## AsI (C2/m, no. 12)
r2SCAN+rVV10 results
⟨q_Bader⟩(As): 0.23 e
⟨q_Bader⟩(I): -0.23 e

## Ti4Mo3Rh (Pmmm, no. 47)
DFT (r2SCAN) results
⟨q_Bader⟩(Ti): 1.17 e
⟨q_Bader⟩(Mo): -1.02 e
⟨q_Bader⟩(Rh): -1.63 e

## Pd2HfTe3 (P2_1/m, no. 11)
r2SCAN+rVV10 results
⟨q_Bader⟩(Pd): -0.39 e
⟨q_Bader⟩(Hf): 1.76 e
⟨q_Bader⟩(Te): -0.32 e

## YMg14Hf (Amm2)
DFT (r2SCAN) results
⟨q_Bader⟩(Y): 0.90 e
⟨q_Bader⟩(Mg): 0.31 e
⟨q_Bader⟩(Hf): -5.29 e

## antimony sulfide (P-1, no. 2)
r2SCAN+rVV10 results
⟨q_Bader⟩(Sb): 1.23 e
⟨q_Bader⟩(S): -0.82 e

## LaPdAg4 (F-43m, no. 216)
DFT (r2SCAN) results
⟨q_Bader⟩(La): 1.55 e
⟨q_Bader⟩(Pd): -0.60 e
⟨q_Bader⟩(Ag): -0.24 e

## Y6PSe3S2 (C2/m, no. 12)
DFT (r2SCAN) results
⟨q_Bader⟩(Y): 1.73 e
⟨q_Bader⟩(P): -2.26 e
⟨q_Bader⟩(Se): -1.54 e
⟨q_Bader⟩(S): -1.74 e

## LiBa2Pt (R3m)
r2SCAN+rVV10 results
⟨q_Bader⟩(Li): 0.83 e
⟨q_Bader⟩(Ba): 0.72 e
⟨q_Bader⟩(Pt): -2.28 e

## Sc4Co2RuSn (R-3m)
DFT (r2SCAN) results
⟨q_Bader⟩(Sc): 1.46 e
⟨q_Bader⟩(Co): -1.05 e
⟨q_Bader⟩(Ru): -2.19 e
⟨q_Bader⟩(Sn): -1.53 e

## AgAu6In (Amm2, no. 38)
DFT (r2SCAN) results
⟨q_Bader⟩(Ag): 0.22 e
⟨q_Bader⟩(Au): -0.19 e
⟨q_Bader⟩(In): 0.89 e

## Sc6SnSe4 (Cmcm, no. 63)
DFT (r2SCAN) results
⟨q_Bader⟩(Sc): 1.43 e
⟨q_Bader⟩(Sn): -2.29 e
⟨q_Bader⟩(Se): -1.57 e

## zirconium nitride bromide (R-3m, no. 166)
r2SCAN+rVV10 results
⟨q_Bader⟩(Zr): 2.34 e
⟨q_Bader⟩(N): -1.69 e
⟨q_Bader⟩(Br): -0.65 e

## Ti5NiSn2 (Pm)
DFT (r2SCAN) results
⟨q_Bader⟩(Ti): 0.72 e
⟨q_Bader⟩(Ni): -0.89 e
⟨q_Bader⟩(Sn): -1.36 e

## Zr4FeZn (P4/mcc, no. 124)
DFT (r2SCAN) results
⟨q_Bader⟩(Zr): 0.71 e
⟨q_Bader⟩(Fe): -1.58 e
⟨q_Bader⟩(Zn): -1.27 e

## Hf5Zr2N2 (C2/m)
DFT (r2SCAN) results
⟨q_Bader⟩(Hf): 0.63 e
⟨q_Bader⟩(Zr): 0.56 e
⟨q_Bader⟩(N): -2.08 e

## K2NaCdBr5 (Cmc2_1, no. 36)
r2SCAN+rVV10 results
⟨q_Bader⟩(K): 0.85 e
⟨q_Bader⟩(Na): 0.87 e
⟨q_Bader⟩(Cd): 1.04 e
⟨q_Bader⟩(Br): -0.72 e